Computed values

In experiments on unstrained LaGaO3 (orthorhombic perovskite, Pnma), the band gap is 4.4 eV. B1WC gives rhombohedral LaGaO3 (R-3c) (+1.2% uniaxial strain along [1-100]) a computed band gap of 5.13 eV.
hybrid DFT (HSE06) gives CsLiTe (Pnma) a computed band gap of 3.07 eV.
hybrid DFT (HSE06) predicts that Au2CuSn (P4/mmm) has a computed band gap of 0.00 eV.
rev-vdW-DF2 predicts that WHfMo2S8 (P-6m2) has a computed band gap of 0.00 eV.